Calculated properties

We ran ωB97X-D3(BJ) on the transition state of the gas-phase oxidative addition Mo(C6H6)(CO)2 + CH3OH → MoH(C6H6)(CH3O)(CO)2 (singlet path) and found that its O-H distance (breaking bond) is 1.54 Å, its O-H Mayer bond order (breaking bond) is 0.19, its r_Mo–O (forming bond) is 2.15 Å, its Mayer bond order of the incipient Mo···O bond is 0.55, its r_Mo–H (forming bond) is 1.69 Å and its Mayer bond order of the incipient Mo···H bond is 0.56. We ran ωB97X-D3(BJ) on the transition state of the gas-phase oxidative addition Cu(hfac) + CH3OH → CuH(CH3O)(hfac) (singlet path; hfac: hexafluoroacetylacetonate) and found that its O-H distance (breaking bond) is 1.95 Å, its O-H Mayer bond order (breaking bond) is 0.12, its r_Cu–O (forming bond) is 1.76 Å, its Mayer bond order of the incipient Cu···O bond is 0.95, its r_Cu–H (forming bond) is 1.41 Å and its Mayer bond order of the incipient Cu···H bond is 0.77. When the gas-phase abstraction by atomic O from Co(tmeda)Cl2, giving Co(CH3N(CH2)CH2CH2N(CH3)CH3)Cl2 and OH (tmeda: tetramethylethylenediamine) is calculated with ωB97X-D3(BJ), the length of the newly formed O–H bond in the second product is 0.98 Å, the Mayer bond order of the new O-H bond in the second product is 0.99 and the Hirshfeld (stockholder) charge on the second product's O atom is -0.17 e. We ran ωB97X-D3(BJ) on the formation of IrH(Me-amd)(OH)(CO)2 from Ir(Me-amd)(CO)2 and H2O by gas-phase oxidative addition (Me-amd: N,N'-dimethylacetamidinate) and found that its r(O···H) in the product (cleaved bond) is 2.60 Å, its Mayer's bond order for the ruptured oxygen-hydrogen bond in the reaction product is 0.00, its Ir–O internuclear separation for the product's new bond is 2.02 Å, its product Mayer bond order for the newly created Ir–O bond is 0.75, its Ir–H internuclear separation for the product's new bond is 1.60 Å and its product Mayer bond order for the newly created Ir–H bond is 0.87.